[harmonic transition-state theory on RPBE//rev-vdW-DF2] splitting of cyclo[CH(SiCl3)CHCHCHCH] into cyclo[CH(SiCl2)CHCHCHCH] and atomic chlorine on silicon-terminated tetragonal MoSi2(112) (all species adsorbed): log10 of the rate constant of the forward reaction in s⁻¹ at 200 °C = -1.7, log10 of the rate constant of the forward reaction in s⁻¹ at 300 °C = 1.2, log10 of the rate constant of the forward reaction in s⁻¹ at 400 °C = 3.2, log10 of the reaction probability per gas-surface collision at 300 °C = -13.4
[harmonic transition-state theory on rev-vdW-DF2] the reaction CH3C(CH2)CH3* → CH3C(CH2)CH2* + H* on Mo(110) (remark: this method missed its lab check on barriers): log10 of the rate constant of the forward reaction in s⁻¹ at 200 °C = 9.7, log10 of the rate constant of the forward reaction in s⁻¹ at 300 °C = 10.3, log10 of the rate constant of the forward reaction in s⁻¹ at 400 °C = 10.7, common logarithm of the rate constant of the back reaction in s⁻¹ per site, at 300 °C and unit coverages = 1.8, log10 of the reaction probability per gas-surface collision at 300 °C = 0.0
[harmonic transition-state theory on r2SCAN+rVV10//rev-vdW-DF2] the reaction H2* + F* → HF* + H* on Ir(211) (remark: the same calculation in rev-vdW-DF2 missed its lab check on barriers; the program warned about an electronic state; the path may rise further; only an estimate, as no saddle converged): common logarithm of the rate constant of the forward reaction in s⁻¹ per site, at 200 °C and unit coverages = 9.5, common logarithm of the rate constant of the forward reaction in s⁻¹ per site, at 300 °C and unit coverages = 9.7, common logarithm of the rate constant of the forward reaction in s⁻¹ per site, at 400 °C and unit coverages = 9.9, common logarithm of the rate constant of the back reaction in s⁻¹ per site, at 300 °C and unit coverages = 5.7
[harmonic transition-state theory on rev-vdW-DF2] surface reaction Ta(NH)I2* → TaI2* + NH* on the N termination of ε-phase TaN(10-11) (remark: this method missed its lab check on barriers; the saddle has no imaginary mode on a rigid slab): log10 of the rate constant of the forward reaction in s⁻¹ at 200 °C = 2.6, log10 of the rate constant of the forward reaction in s⁻¹ at 300 °C = 4.3, log10 of the rate constant of the forward reaction in s⁻¹ at 400 °C = 5.5, common logarithm of the rate constant of the back reaction in s⁻¹ per site, at 300 °C and unit coverages = 7.3
[harmonic transition-state theory on RPBE//rev-vdW-DF2] CH2CC(a) → CHCC(a) + H(a) on RhAl(110)-Al/Rh: log10 of the rate constant of the forward reaction in s⁻¹ at 200 °C = 1.1, log10 of the rate constant of the forward reaction in s⁻¹ at 300 °C = 3.1, log10 of the rate constant of the forward reaction in s⁻¹ at 400 °C = 4.6, common logarithm of the rate constant of the back reaction in s⁻¹ per site, at 300 °C and unit coverages = 6.7
[harmonic transition-state theory on RPBE//rev-vdW-DF2] reaction Ru(dmpd)* → Ru* + dmpd* on Ru(10-11), dmpd: 2,4-dimethylpentadienyl (remark: no saddle, as the path falls straight to the products): log10 of the rate constant of the forward reaction in s⁻¹ at 200 °C = 7.5, log10 of the rate constant of the forward reaction in s⁻¹ at 300 °C = 8.4, log10 of the rate constant of the forward reaction in s⁻¹ at 400 °C = 9.1, common logarithm of the rate constant of the back reaction in s⁻¹ per site, at 300 °C and unit coverages = 7.9
[harmonic transition-state theory on rev-vdW-DF2] the reaction CH2CH* → CH2C* + H* on Al/Co-terminated CoAl(110) (remark: this method missed its lab check on barriers): log10 of the rate constant of the forward reaction in s⁻¹ at 200 °C = 10.5, log10 of the rate constant of the forward reaction in s⁻¹ at 300 °C = 11.1, log10 of the rate constant of the forward reaction in s⁻¹ at 400 °C = 11.4, common logarithm of the rate constant of the back reaction in s⁻¹ per site, at 300 °C and unit coverages = 5.1
[harmonic transition-state theory on r2SCAN+rVV10//rev-vdW-DF2] elementary step RhF6* + Al* → RhF5* + AlF* on Rh(111) (remark: the same calculation in rev-vdW-DF2 missed its lab check on barriers; the energy of spin polarization is rev-vdW-DF2's; the barrier may be too low, as DFT didn't follow the whole path; a lower minimum lies just before the saddle; the slab's lower magnetic state isn't used): common logarithm of the rate constant of the forward reaction in s⁻¹ per site, at 200 °C and unit coverages = 12.0, common logarithm of the rate constant of the forward reaction in s⁻¹ per site, at 300 °C and unit coverages = 12.1, common logarithm of the rate constant of the forward reaction in s⁻¹ per site, at 400 °C and unit coverages = 12.2
[harmonic transition-state theory on RPBE//rev-vdW-DF2] the reaction SiI3N(C(CH3)(NCH(CH3)2))(CH(CH3)2)* → SiI2N(C(CH3)(NCH(CH3)2))(CH(CH3)2)* + I* on Si-terminated NiSi2(111) (remark: a lower, chelated state may have been missed; the barrier may be too low, as DFT didn't follow the whole path; the reactant is unbound in this method, so this means little): log10 of the rate constant of the forward reaction in s⁻¹ at 200 °C = 7.3, log10 of the rate constant of the forward reaction in s⁻¹ at 300 °C = 8.2, log10 of the rate constant of the forward reaction in s⁻¹ at 400 °C = 8.9
[harmonic transition-state theory on rev-vdW-DF2] hydrogen abstraction from Ru(CH3CH(CH2)CH3)F4* by the Al-terminated RuAl(100) surface to form Ru(CH3C(CH2)CH3)F4* and H* (remark: this method missed its lab check on barriers): log10 of the rate constant of the forward reaction in s⁻¹ at 200 °C = -6.5, log10 of the rate constant of the forward reaction in s⁻¹ at 300 °C = -3.1, log10 of the rate constant of the forward reaction in s⁻¹ at 400 °C = -0.7, common logarithm of the rate constant of the back reaction in s⁻¹ per site, at 300 °C and unit coverages = -6.3
[harmonic transition-state theory on r2SCAN+rVV10//rev-vdW-DF2] the reaction cyclo[C(C)CCHCHCH]* → cyclo[CCCHCHCH]* + C* on Al/Ni-terminated NiAl(110) (remark: the same calculation in rev-vdW-DF2 missed its lab check on barriers): log10 of the rate constant of the forward reaction in s⁻¹ at 200 °C = 4.1, log10 of the rate constant of the forward reaction in s⁻¹ at 300 °C = 5.7, log10 of the rate constant of the forward reaction in s⁻¹ at 400 °C = 6.8, common logarithm of the rate constant of the back reaction in s⁻¹ per site, at 300 °C and unit coverages = 5.8
[harmonic transition-state theory on rev-vdW-DF2] H loss from cyclic CH2CH2CH2CHCH* to cyclic CH2CH2CHCHCH* and adsorbed H on Si-terminated Mo5Si3(110) (remark: this method missed its lab check on barriers): log10 of the rate constant of the forward reaction in s⁻¹ at 200 °C = 4.7, log10 of the rate constant of the forward reaction in s⁻¹ at 300 °C = 6.2, log10 of the rate constant of the forward reaction in s⁻¹ at 400 °C = 7.2, common logarithm of the rate constant of the back reaction in s⁻¹ per site, at 300 °C and unit coverages = 8.1, log10 of the reaction probability per gas-surface collision at 300 °C = 0.0
[harmonic transition-state theory on r2SCAN+rVV10//rev-vdW-DF2] AlHI2_ad → AlHI_ad + I_ad on Al-terminated γ-TiAl (110) (remark: the same calculation in rev-vdW-DF2 missed its lab check on barriers; the slab's lower magnetic state isn't used): log10 of the rate constant of the forward reaction in s⁻¹ at 200 °C = 9.7, log10 of the rate constant of the forward reaction in s⁻¹ at 300 °C = 10.2, log10 of the rate constant of the forward reaction in s⁻¹ at 400 °C = 10.5, common logarithm of the rate constant of the back reaction in s⁻¹ per site, at 300 °C and unit coverages = 12.2, log10 of the reaction probability per gas-surface collision at 300 °C = 0.0
[harmonic transition-state theory on optB88-vdW//rev-vdW-DF2] elementary step Mo(NH)F5* → MoNF5* + H* on β-Mo2N(001) (Mo/N termination) (remark: the same calculation in rev-vdW-DF2 missed its lab check on barriers): log10 of the rate constant of the forward reaction in s⁻¹ at 200 °C = 5.9, log10 of the rate constant of the forward reaction in s⁻¹ at 300 °C = 7.1, log10 of the rate constant of the forward reaction in s⁻¹ at 400 °C = 7.9, common logarithm of the rate constant of the back reaction in s⁻¹ per site, at 300 °C and unit coverages = 1.5
[harmonic transition-state theory on rev-vdW-DF2] surface reaction SiBr2I2(a) → SiBrI2(a) + Br(a) on the Si termination of TiSi(210) (unit cell axes b < c < a) (remark: this method missed its lab check on barriers; an adsorbate has partly split; an earlier saddle may be higher; it probably has a faster way to split; the saddle is mainly another motion than the bond's breaking): log10 of the rate constant of the forward reaction in s⁻¹ at 200 °C = 11.0, log10 of the rate constant of the forward reaction in s⁻¹ at 300 °C = 11.2, log10 of the rate constant of the forward reaction in s⁻¹ at 400 °C = 11.4
[harmonic transition-state theory on rev-vdW-DF2] dissociation of adsorbed CH2CN into adsorbed CHCN and H on W(110) (remark: this method missed its lab check on barriers): log10 of the rate constant of the forward reaction in s⁻¹ at 200 °C = 6.1, log10 of the rate constant of the forward reaction in s⁻¹ at 300 °C = 7.2, log10 of the rate constant of the forward reaction in s⁻¹ at 400 °C = 8.1, common logarithm of the rate constant of the back reaction in s⁻¹ per site, at 300 °C and unit coverages = 4.1
[harmonic transition-state theory on RPBE//rev-vdW-DF2] AlBr2Cl(a) → AlBr2(a) + Cl(a) on Al3Sc(111)-Al/Sc: log10 of the rate constant of the forward reaction in s⁻¹ at 200 °C = 10.0, log10 of the rate constant of the forward reaction in s⁻¹ at 300 °C = 10.4, log10 of the rate constant of the forward reaction in s⁻¹ at 400 °C = 10.7, common logarithm of the rate constant of the back reaction in s⁻¹ per site, at 300 °C and unit coverages = 9.3, log10 of the reaction probability per gas-surface collision at 300 °C = 0.0
[harmonic transition-state theory on optB88-vdW//rev-vdW-DF2] reaction Ti(HN(CH3)2)Cp(NH)* → TiCp(NH)* + HN(CH3)2* on N/Ti-terminated TiN(100) (remark: the same calculation in rev-vdW-DF2 missed its lab check on barriers; no saddle, as the path falls straight to the products): log10 of the rate constant of the forward reaction in s⁻¹ at 200 °C = 10.6, log10 of the rate constant of the forward reaction in s⁻¹ at 300 °C = 11.2, log10 of the rate constant of the forward reaction in s⁻¹ at 400 °C = 11.5, common logarithm of the rate constant of the back reaction in s⁻¹ per site, at 300 °C and unit coverages = 9.1
[harmonic transition-state theory on rev-vdW-DF2] the reaction Si2H6* → SiH3SiH2* + H* on Ni/Si-terminated NiSi(111) precovered with 1.9 acac per nm², 1.54 nm² cell, acac: acetylacetonate (remark: this method missed its lab check on clean surfaces' barriers; getting through the layer probably has a higher barrier; no saddle, as the path falls straight to the products): log10 of the rate constant of the forward reaction in s⁻¹ at 200 °C = 10.3, log10 of the rate constant of the forward reaction in s⁻¹ at 300 °C = 10.4, log10 of the rate constant of the forward reaction in s⁻¹ at 400 °C = 10.5, common logarithm of the rate constant of the back reaction in s⁻¹ per site, at 300 °C and unit coverages = 3.1, log10 of the reactive sticking probability at 300 °C, assuming no blocking by the layer = -1.0
[harmonic transition-state theory on rev-vdW-DF2] reaction Al(iPr-amd)(C2H5)2* → Al(iPr-amd)(C2H5)* + C2H5* on Al-terminated θ-CuAl2(001), iPr-amd: N,N'-diisopropylacetamidinate (remark: this method missed its lab check on barriers): log10 of the rate constant of the forward reaction in s⁻¹ at 200 °C = 5.0, log10 of the rate constant of the forward reaction in s⁻¹ at 300 °C = 6.3, log10 of the rate constant of the forward reaction in s⁻¹ at 400 °C = 7.2, common logarithm of the rate constant of the back reaction in s⁻¹ per site, at 300 °C and unit coverages = -0.1, log10 of the reaction probability per gas-surface collision at 300 °C = -7.4